Simulation summary

With r2SCAN meta-GGA, we obtain for the (112̄0) surface plane of TaMoC₂ [P6̄m2, No. 187] (film 4.4 angstroms in thickness) an avg. NN distance rNN of 2.086 Å, a film thickness measured between the outermost atomic centers of 2.770 Å and a shortest interatomic distance of 2.034 Å.
With DFT (PBE), we obtain for the (100) surface plane of PbSrNb₂O₆ [I4̄2m, No. 121] (film 11.5 angstroms in thickness) an avg. NN distance rNN of 2.087 Å, a film thickness measured between the outermost atomic centers of 11.63 Å and a shortest interatomic distance of 1.851 Å.
With DFT (PBE), we obtain for the (112̄0) surface plane of TlVC₂ [R3m, No. 160] (film 7.0 angstroms in thickness) an avg. NN distance rNN of 1.876 Å, a film thickness measured between the outermost atomic centers of 6.741 Å and a shortest interatomic distance of 1.334 Å.
Calculations on the (112̄0) surface plane of TaSiC₂ [P6₃mc, No. 186] (film 4.8 angstroms in thickness) with DFT (PBE) yield an avg. NN distance rNN of 1.884 Å, a film thickness measured between the outermost atomic centers of 3.353 Å and a shortest interatomic distance of 1.792 Å.
Calculations on the (112̄0) surface plane of AlBN₂ [P3m1, No. 156] (film 8.6 angstroms in thickness) with DFT (PBE) yield an avg. NN distance rNN of 1.597 Å, a film thickness measured between the outermost atomic centers of 7.468 Å and a shortest interatomic distance of 1.442 Å.
Calculations on the (100) surface of Zr2N [P42/mnm] (13.4 Å film) with DFT (PBEsol) yield an avg. NN distance rNN of 2.227 Å, a film thickness measured between the outermost atomic centers of 12.40 Å and a shortest interatomic distance of 2.126 Å.
Calculations on the (001) surface of β-SbO2 [C2/c] (6.5 Å film) with DFT (PBEsol) yield an avg. NN distance rNN of 1.949 Å, a film thickness measured between the outermost atomic centers of 6.576 Å and a shortest interatomic distance of 1.930 Å.
Calculations on a 2D sheet of TaMoSe₄ [Cm, No. 8] (thickness of 2 layers) with PBE+D3(BJ) yield an avg. NN distance rNN of 2.554 Å, a thickness between the outermost atoms of 9.623 Å and a mean interlayer d-spacing of 6.244 Å.
Calculations on the (010) surface plane of Ga₄Al₂Sb₃As₃ [Cm, No. 8] (film 12.5 angstroms in thickness) with DFT (PBEsol) yield an avg. NN distance rNN of 2.505 Å, a film thickness measured between the outermost atomic centers of 11.43 Å and a shortest interatomic distance of 2.436 Å.
With DFT (PBEsol), we obtain for the (110) surface plane of CaCl₂ (calcium dichloride) [Fm3̄m, No. 225] (film 7.0 angstroms in thickness) an avg. NN distance rNN of 2.790 Å, a film thickness measured between the outermost atomic centers of 4.793 Å and a shortest interatomic distance of 2.713 Å.
With DFT (PBEsol), we obtain for the (112̄0) surface plane of ScAlN₂ [P3m1, No. 156] (film 5.0 angstroms in thickness) an avg. NN distance rNN of 1.890 Å, a film thickness measured between the outermost atomic centers of 3.470 Å and a shortest interatomic distance of 1.817 Å.
With DFT (PBE), we obtain for the (111) surface plane of bcc molybdenum (film 8.2 angstroms in thickness) an avg. NN distance rNN of 2.579 Å, a film thickness measured between the outermost atomic centers of 6.760 Å and a shortest interatomic distance of 2.462 Å.